## trigonal AlSnTe3 (P-31m), +2% isotropic strain within the (0001) plane
r²SCAN+rVV10 results
frequency of the lowest Γ-point optical mode (negative values denote imaginary frequencies): 34.02 cm⁻¹

## Cd2HgZnS4 (R3m), +3% uniaxial strain along [1-100], other dimensions held
r²SCAN results
frequency of the lowest Γ-point optical mode (negative values denote imaginary frequencies): 26.42 cm⁻¹

## Cd2AsI (I-42d), at 1 GPa
CAM-B3LYP results
frequency of the lowest Γ-point optical mode (negative values denote imaginary frequencies): 30.39 cm⁻¹

## A15 Cr3Pt (Pm-3n), at 6 GPa
r²SCAN results
frequency of the lowest Γ-point optical mode (negative values denote imaginary frequencies): 85.07 cm⁻¹

## tetragonal Au3MgTi2 (P4/mmm)
EAM (force field) results
remark: doubtful: it relaxed to a cell whose proportions differ from the given one's by over 8%
frequency of the lowest Γ-point optical mode (negative values denote imaginary frequencies): 40.17 cm⁻¹

## tetragonal AlMoNi2 (P4/mmm), +4.5% [110]/[001] shear strain
r²SCAN results
frequency of the lowest Γ-point optical mode (negative values denote imaginary frequencies): 154.1 cm⁻¹

## rhombohedral Al5As3In2Sb4 (R3m), at a pressure of 2 GPa
HSE06 results
frequency of the lowest Γ-point optical mode (negative values denote imaginary frequencies): 28.18 cm⁻¹

## PtNi2Si4 (R-3m), at 6 GPa
MACE-MPA-0 (machine-learned potential) results
frequency of the lowest Γ-point optical mode (negative values denote imaginary frequencies): 83.95 cm⁻¹